* Co4Ni (Immm): rVV10 average DOS within approximately ±0.2 eV of the Fermi level 1.103 states/eV per atom, spin polarisation near the Fermi level -72.41 %, highest spin moment of any atom 1.627 μ_B
* calcium manganese pyrophosphate (CaMnP2O7) (P-1, #2), fluorine substituting for oxygen (site 7 of 7), 1 in 28: GGA-PBEsol cell spin magnetic moment 19 μ_B, highest spin moment of any atom 4.333 μ_B
* iron oxybromide (FeOBr) (P2/c, #13), neutral iron vacancy, 24-atom cell: rVV10 average displacement of first-nearest-neighbor atoms away from the defect site 0.200 angstrom, largest host-atom relaxation distance 0.373 angstrom
* K2HgTe2 (C2/m, #12): GGA-PBEsol shortest nearest-neighbor distance 2.608 angstrom
* Ge4SiC (I-4m2, #119), neutral silicon on the germanium site (next to 2 Ge and 2 Si), 30-atom cell: HSE average DOS within approximately ±0.4 eV of the Fermi level 0.022 states/eV per atom
* (010) BaCuBiSe3 surface (P21/m, #11), 8.3 Å film: MACE-MPA-0+D3(BJ) (machine-learned potential) γ_surf 0.61 J m⁻²
* Ba2AgZn4Al3 (P-4m2, #115), lead substituting for silver, 1 in 4: r²SCAN lattice parameter along the a axis 4.615 angstrom, lattice parameter c 10.79 angstrom, ⟨d⟩ from the doped site to its 4 NNs 2.765 angstrom, relative change in volume per atom 1.011 %
* ZrCrGe (P31m, #157), neutral zirconium vacancy, 27-atom cell, from the pure elements: SOGGA (remark: doubtful: it includes the strain energy of another functional's geometry) energy of formation 4.72 eV
* (100) RuCoSi2 surface (P21, #4), 9.1 Å film: GGA-PBEsol net magnetization 0.00 μB per atom
* Li4Si2Se3S3 (P1): PET-OMAD-S (machine-learned potential) bulk elastic modulus 34 GPa
* stannite copper cadmium germanium selenide (I-42m, #121), indium substituting for copper, 1 in 8: HSE calculated widest gap in the density of states around E_F 0.396 eV, calculated electronic gap between occupied and empty levels 0.000 eV [observed: undoped Cu2CdGeSe4 (α, stannite type, I-42m): band gap 1.29 eV]
* Ag8SeTe3 (P1), Br substituting for Te (site 1 of 3), 1 in 6: r²SCAN ⟨d⟩ from the doped site to its 6 NNs 3.043 angstrom, relative change in volume per atom -3.177 %
* ZrPt6Cu (P4/mmm, #123): GGA-PBEsol average DOS within approximately ±0.4 eV of the Fermi level 0.786 states/eV per atom
* (100) LaSc2Al2 surface (P4/mbm, #127), 12.8 Å film: GAM vacuum work function 3.83 eV
* Nb3In (Pm-3n), Sc substituting for Nb, 1 in 24: r²SCAN energy of substitution -0.37 eV
* La2CuIn7 (P4mm, #99), silver substituting for copper, 1 in 4: r²SCAN average DOS within approximately ±0.4 eV of the Fermi level 0.385 states/eV per atom